Calculated properties

## wurtzite aluminum nitride, Sn_i migration, +4 charge state
CCSD(T) embedded in RPA+ results
remark: r2SCAN's barrier changed by -0.40 eV from the smaller supercell to the larger, so it may not be converged in the cell's size; In r2SCAN a form with the displaced host atom further from the guest, or the host further rearranged, lies up to 0.5 eV below the lowest compact form; this method missed its lab check
hopping barrier within the (0 0 1) plane: 2.79 eV

## tetragonal strontium titanate, Be_i migration, +2 charge state
r2SCAN meta-GGA results
remark: this method missed its lab check
ΔE_m for three-dimensional migration: 1.28 eV

## 3C-silicon carbide, Zr_i migration, +2 charge state
HSE06 hybrid DFT results
remark: If the spin changes on the way, to 2 unpaired electrons, the barrier in r2SCAN could be as low as 1.84 eV; this method missed its lab check
ΔE_m for three-dimensional migration: 1.99 eV

## Si2N2O, Cu migration by the interstitial mechanism, orthorhombic, charge +1
HSE06 hybrid DFT results
remark: this method missed its lab check
migration energy E_m parallel to [0 0 1]: 0.25 eV

## monoclinic zirconia, Cu_i migration, +2 charge state, unpaired electrons: 1
RPA+ on HSE06's orbitals results
remark: In earlier runs, with structures that HSE06 relaxed itself, its barrier was 2.87 eV, so r2SCAN's may not suit this or the later methods; this method missed its lab check
ΔE_m for three-dimensional migration: 3.20 eV

## orthorhombic nickel monosilicide in No. 62, H_i migration
r2SCAN meta-GGA results
E_mig along [0 1 0]: 0.26 eV
three-dimensional diffusion barrier (upper limit): 0.47 eV

## zinc-blende gallium antimonide in No. 216, N_i migration, neutral, unpaired electrons: 1
r2SCAN meta-GGA results
remark: The search reached its limit of time before it had tried every likely hop, so a lower path is likelier than usual; The final single points moved r2SCAN's barrier by +0.23 eV, so it depends on the k-points, or on which electronic state a run finds
ΔE_m for 3D migration: 0.68 eV

## zinc-blende ZnSe, Ga_i migration, +1 charge state
RPA+ on HSE06's orbitals results
remark: this method missed its lab check
ΔE_m for three-dimensional migration: 0.68 eV

## mitrofanovite Pt3Te4 in No. 166, V_Te migration, path: the easiest
r²SCAN+rVV10 on a learned potential's paths results
activation energy for migration: 1.63 eV

## SnO2 in P42/mnm, Sb migration by the interstitial mechanism, rutile, charge +5
r2SCAN meta-GGA results
remark: In r2SCAN a form with the displaced host atom further from the guest, or the host further rearranged, lies up to 0.4 eV below the lowest compact form
E_mig along [0 0 1]: 1.76 eV
three-dimensional diffusion barrier (upper limit): 1.91 eV

## rhombohedral lanthanum aluminate in No. 167, Si_i migration, +4 charge state
HSE06 hybrid DFT results
remark: r2SCAN's barrier changed by +0.31 eV from the smaller supercell to the larger, so it may not be converged in the cell's size
ΔE_m for 3D migration: 0.98 eV

## wurtzite beryllium oxide in No. 186, interstitial vanadium diffusion, +2 charge state, unpaired electrons: 3
HSE06 hybrid DFT results
barrier to migration along the (0 0 1) plane: 1.64 eV